First-principles data

| Compound | Case | Method | Remark | Result |
|---|---|---|---|---|
| isolated neutral Tl–Pb atom pair | lowest-energy electronic solution found, classical scattering integral over the repulsive part of the pair potential, energy as E_CM | scalar-relativistic CCSD(T) | not checked against measurements | momentum-transfer cross section (at 100 eV) 6.34 Å²; momentum-transfer cross section (at 300 eV) 4.26 Å² |
| isolated neutral Li–Xe atom pair | lowest-energy electronic solution found, classical scattering integral over the repulsive part of the pair potential, energy as E_CM | scalar-relativistic MP2 | not checked against measurements | momentum-transfer cross section (at 100 eV) 2.52 Å²; momentum-transfer cross section (at 300 eV) 1.27 Å²; momentum-transfer cross section (at 1000 eV) 0.523 Å²; momentum-transfer cross section (at 3000 eV) 0.206 Å² |
| an isolated pair of neutral N and W atoms | lowest electronic state found, classical scattering by the repulsive part of the potential, by centre-of-mass energy | scalar-relativistic LDA | not checked against measurements | momentum-transfer cross section (at 100 eV) 2.60 Å²; momentum-transfer cross section (at 300 eV) 1.65 Å²; momentum-transfer cross section (at 1000 eV) 0.852 Å²; momentum-transfer cross section (at 3000 eV) 0.408 Å² |
| isolated neutral Mn–Xe atom pair | lowest-energy electronic solution found, classical scattering integral over the repulsive part of the pair potential, energy as E_CM | scalar-relativistic r2SCAN | not checked against measurements | momentum-transfer cross section (at 100 eV) 4.64 Å²; momentum-transfer cross section (at 300 eV) 2.85 Å²; momentum-transfer cross section (at 1000 eV) 1.51 Å²; momentum-transfer cross section (at 3000 eV) 0.791 Å² |
| isolated neutral Ca–Sc atom pair | lowest-energy electronic solution found, classical scattering integral over the repulsive part of the pair potential, energy as E_CM | scalar-relativistic LDA | not checked against measurements | momentum-transfer cross section (at 100 eV) 3.42 Å²; momentum-transfer cross section (at 300 eV) 1.95 Å²; momentum-transfer cross section (at 1000 eV) 0.957 Å²; momentum-transfer cross section (at 3000 eV) 0.434 Å² |
| isolated neutral Ca–Hg atom pair | lowest-energy electronic solution found, classical scattering integral over the repulsive part of the pair potential, energy as E_CM | scalar-relativistic ωB97M-V | not checked against measurements | momentum-transfer cross section (at 100 eV) 4.68 Å²; momentum-transfer cross section (at 300 eV) 2.86 Å²; momentum-transfer cross section (at 1000 eV) 1.57 Å²; momentum-transfer cross section (at 3000 eV) 0.823 Å² |
| an isolated pair of neutral S and Ge atoms | lowest electronic state found, classical scattering by the repulsive part of the potential, by centre-of-mass energy | scalar-relativistic CCSD(T) | not checked against measurements | momentum-transfer cross section (at 100 eV) 3.36 Å²; momentum-transfer cross section (at 300 eV) 1.95 Å²; momentum-transfer cross section (at 1000 eV) 1.01 Å²; momentum-transfer cross section (at 3000 eV) 0.476 Å² |
| isolated neutral Be–Ir atom pair | lowest-energy electronic solution found, classical scattering integral over the repulsive part of the pair potential, energy as E_CM | scalar-relativistic MP2 | not checked against measurements | momentum-transfer cross section (at 100 eV) 2.33 Å²; momentum-transfer cross section (at 300 eV) 1.34 Å²; momentum-transfer cross section (at 1000 eV) 0.634 Å²; momentum-transfer cross section (at 3000 eV) 0.282 Å² |
| isolated neutral Kr–Xe atom pair | lowest-energy electronic solution found, classical scattering integral over the repulsive part of the pair potential, energy as E_CM | scalar-relativistic PBE0 | the same calculation in r2SCAN missed its lab check on noble gases' repulsion below 80 eV | momentum-transfer cross section (at 100 eV) 6.02 Å²; momentum-transfer cross section (at 300 eV) 3.53 Å²; momentum-transfer cross section (at 1000 eV) 1.86 Å²; momentum-transfer cross section (at 3000 eV) 0.972 Å² |
| an isolated pair of neutral B and Sc atoms | lowest electronic state found, classical scattering by the repulsive part of the potential, by centre-of-mass energy | scalar-relativistic PBE0 | not checked against measurements | momentum-transfer cross section (at 100 eV) 1.88 Å²; momentum-transfer cross section (at 300 eV) 1.02 Å²; momentum-transfer cross section (at 1000 eV) 0.414 Å²; momentum-transfer cross section (at 3000 eV) 0.159 Å² |
| isolated neutral Cu–Mo atom pair | lowest-energy electronic solution found, classical scattering integral over the repulsive part of the pair potential, energy as E_CM | scalar-relativistic MP2 | not checked against measurements; less sure, as one determinant describes the pair poorly | momentum-transfer cross section (at 100 eV) 3.90 Å²; momentum-transfer cross section (at 300 eV) 2.46 Å²; momentum-transfer cross section (at 1000 eV) 1.39 Å²; momentum-transfer cross section (at 3000 eV) 0.750 Å² |
| isolated neutral Ne–Xe atom pair | lowest-energy electronic solution found, classical scattering integral over the repulsive part of the pair potential, energy as E_CM | scalar-relativistic MP2 | the same calculation in r2SCAN missed its lab check on noble gases' repulsion below 80 eV | momentum-transfer cross section (at 100 eV) 3.62 Å²; momentum-transfer cross section (at 300 eV) 2.16 Å²; momentum-transfer cross section (at 1000 eV) 1.07 Å² |
| isolated neutral Co–Au atom pair | lowest-energy electronic solution found, classical scattering integral over the repulsive part of the pair potential, energy as E_CM | scalar-relativistic ωB97M-V | not checked against measurements | momentum-transfer cross section (at 100 eV) 4.43 Å²; momentum-transfer cross section (at 300 eV) 2.82 Å²; momentum-transfer cross section (at 1000 eV) 1.61 Å²; momentum-transfer cross section (at 3000 eV) 0.905 Å² |
| isolated neutral Mn–Ni atom pair | lowest-energy electronic solution found, classical scattering integral over the repulsive part of the pair potential, energy as E_CM | scalar-relativistic PBE0 | not checked against measurements | momentum-transfer cross section (at 100 eV) 3.07 Å²; momentum-transfer cross section (at 300 eV) 1.91 Å²; momentum-transfer cross section (at 1000 eV) 1.03 Å²; momentum-transfer cross section (at 3000 eV) 0.550 Å² |
| isolated neutral Cr–Pb atom pair | lowest-energy electronic solution found, classical scattering integral over the repulsive part of the pair potential, energy as E_CM | scalar-relativistic PBE0 | not checked against measurements | momentum-transfer cross section (at 100 eV) 4.94 Å²; momentum-transfer cross section (at 300 eV) 3.03 Å²; momentum-transfer cross section (at 1000 eV) 1.64 Å²; momentum-transfer cross section (at 3000 eV) 0.894 Å² |
| isolated neutral V–Xe atom pair | lowest-energy electronic solution found, classical scattering integral over the repulsive part of the pair potential, energy as E_CM | scalar-relativistic ωB97M-V | not checked against measurements | momentum-transfer cross section (at 100 eV) 4.86 Å²; momentum-transfer cross section (at 300 eV) 2.94 Å²; momentum-transfer cross section (at 1000 eV) 1.50 Å²; momentum-transfer cross section (at 3000 eV) 0.773 Å² |
| an isolated pair of neutral B and Ba atoms | lowest electronic state found, classical scattering by the repulsive part of the potential, by centre-of-mass energy | scalar-relativistic PBE0 | not checked against measurements | momentum-transfer cross section (at 100 eV) 3.01 Å²; momentum-transfer cross section (at 300 eV) 1.62 Å²; momentum-transfer cross section (at 1000 eV) 0.736 Å²; momentum-transfer cross section (at 3000 eV) 0.309 Å² |
| an isolated pair of neutral Zn and Pt atoms | lowest electronic state found, classical scattering by the repulsive part of the potential, by centre-of-mass energy | scalar-relativistic PBE0 | not checked against measurements | momentum-transfer cross section (at 100 eV) 4.53 Å²; momentum-transfer cross section (at 300 eV) 2.92 Å²; momentum-transfer cross section (at 1000 eV) 1.66 Å²; momentum-transfer cross section (at 3000 eV) 0.937 Å² |
| isolated neutral Rb–Y atom pair | lowest-energy electronic solution found, classical scattering integral over the repulsive part of the pair potential, energy as E_CM | scalar-relativistic r2SCAN | not checked against measurements | momentum-transfer cross section (at 100 eV) 5.21 Å²; momentum-transfer cross section (at 300 eV) 3.11 Å²; momentum-transfer cross section (at 1000 eV) 1.59 Å²; momentum-transfer cross section (at 3000 eV) 0.830 Å² |
| an isolated pair of neutral Si and Ar atoms | lowest electronic state found, classical scattering by the repulsive part of the potential, by centre-of-mass energy | scalar-relativistic CCSD(T) | not checked against measurements | momentum-transfer cross section (at 100 eV) 3.36 Å²; momentum-transfer cross section (at 300 eV) 1.77 Å²; momentum-transfer cross section (at 1000 eV) 0.766 Å²; momentum-transfer cross section (at 3000 eV) 0.323 Å² |
| isolated neutral C–Y atom pair | lowest-energy electronic solution found, classical scattering integral over the repulsive part of the pair potential, energy as E_CM | scalar-relativistic r2SCAN | not checked against measurements | momentum-transfer cross section (at 100 eV) 2.48 Å²; momentum-transfer cross section (at 300 eV) 1.45 Å²; momentum-transfer cross section (at 1000 eV) 0.662 Å²; momentum-transfer cross section (at 3000 eV) 0.285 Å² |
| isolated neutral Br–In atom pair | lowest-energy electronic solution found, classical scattering integral over the repulsive part of the pair potential, energy as E_CM | scalar-relativistic ωB97M-V | not checked against measurements | momentum-transfer cross section (at 100 eV) 4.84 Å²; momentum-transfer cross section (at 300 eV) 3.07 Å²; momentum-transfer cross section (at 1000 eV) 1.73 Å²; momentum-transfer cross section (at 3000 eV) 0.901 Å² |
| isolated neutral O–Lu atom pair | lowest-energy electronic solution found, classical scattering integral over the repulsive part of the pair potential, energy as E_CM | scalar-relativistic Hartree-Fock | not checked against measurements | momentum-transfer cross section (at 100 eV) 2.72 Å²; momentum-transfer cross section (at 300 eV) 1.70 Å²; momentum-transfer cross section (at 1000 eV) 0.893 Å²; momentum-transfer cross section (at 3000 eV) 0.434 Å² |
| an isolated pair of neutral Ru and W atoms | lowest electronic state found, classical scattering by the repulsive part of the potential, by centre-of-mass energy | scalar-relativistic MP2 | not checked against measurements; less sure, as one determinant describes the pair poorly; far from CCSD(T), as second order isn't enough | momentum-transfer cross section (at 100 eV) 4.62 Å² |
| isolated neutral B–Cu atom pair | lowest-energy electronic solution found, classical scattering integral over the repulsive part of the pair potential, energy as E_CM | scalar-relativistic LDA | not checked against measurements | momentum-transfer cross section (at 100 eV) 1.77 Å²; momentum-transfer cross section (at 300 eV) 1.01 Å²; momentum-transfer cross section (at 1000 eV) 0.455 Å²; momentum-transfer cross section (at 3000 eV) 0.184 Å² |
| an isolated pair of neutral O and Ca atoms | lowest electronic state found, classical scattering by the repulsive part of the potential, by centre-of-mass energy | scalar-relativistic MP2 | not checked against measurements; less sure, as one determinant describes the pair poorly | momentum-transfer cross section (at 100 eV) 2.07 Å²; momentum-transfer cross section (at 300 eV) 1.22 Å²; momentum-transfer cross section (at 1000 eV) 0.560 Å²; momentum-transfer cross section (at 3000 eV) 0.223 Å² |
| isolated neutral Br–Pb atom pair | lowest-energy electronic solution found, classical scattering integral over the repulsive part of the pair potential, energy as E_CM | scalar-relativistic ωB97M-V | not checked against measurements | momentum-transfer cross section (at 100 eV) 5.37 Å²; momentum-transfer cross section (at 300 eV) 3.43 Å²; momentum-transfer cross section (at 1000 eV) 1.96 Å²; momentum-transfer cross section (at 3000 eV) 1.07 Å² |
| an isolated pair of neutral Mo and Ir atoms | lowest electronic state found, classical scattering by the repulsive part of the potential, by centre-of-mass energy | scalar-relativistic ωB97M-V | not checked against measurements | momentum-transfer cross section (at 100 eV) 4.81 Å²; momentum-transfer cross section (at 300 eV) 3.29 Å²; momentum-transfer cross section (at 1000 eV) 1.97 Å²; momentum-transfer cross section (at 3000 eV) 1.11 Å² |
| isolated neutral Si–Ge atom pair | lowest-energy electronic solution found, classical scattering integral over the repulsive part of the pair potential, energy as E_CM | scalar-relativistic LDA | not checked against measurements | momentum-transfer cross section (at 100 eV) 3.08 Å²; momentum-transfer cross section (at 300 eV) 1.82 Å²; momentum-transfer cross section (at 1000 eV) 0.935 Å²; momentum-transfer cross section (at 3000 eV) 0.435 Å² |
| isolated neutral Ne–Tl atom pair | lowest-energy electronic solution found, classical scattering integral over the repulsive part of the pair potential, energy as E_CM | scalar-relativistic CCSD(T) | not checked against measurements | momentum-transfer cross section (at 100 eV) 3.78 Å²; momentum-transfer cross section (at 300 eV) 2.26 Å²; momentum-transfer cross section (at 1000 eV) 1.15 Å²; momentum-transfer cross section (at 3000 eV) 0.566 Å² |
| isolated neutral F–Ru atom pair | lowest-energy electronic solution found, classical scattering integral over the repulsive part of the pair potential, energy as E_CM | scalar-relativistic r2SCAN | not checked against measurements | momentum-transfer cross section (at 100 eV) 2.72 Å²; momentum-transfer cross section (at 300 eV) 1.64 Å²; momentum-transfer cross section (at 1000 eV) 0.860 Å²; momentum-transfer cross section (at 3000 eV) 0.399 Å² |
| an isolated pair of neutral Zr and In atoms | lowest electronic state found, classical scattering by the repulsive part of the potential, by centre-of-mass energy | scalar-relativistic ωB97M-V | not checked against measurements | momentum-transfer cross section (at 100 eV) 5.25 Å²; momentum-transfer cross section (at 300 eV) 3.26 Å²; momentum-transfer cross section (at 1000 eV) 1.83 Å²; momentum-transfer cross section (at 3000 eV) 0.982 Å² |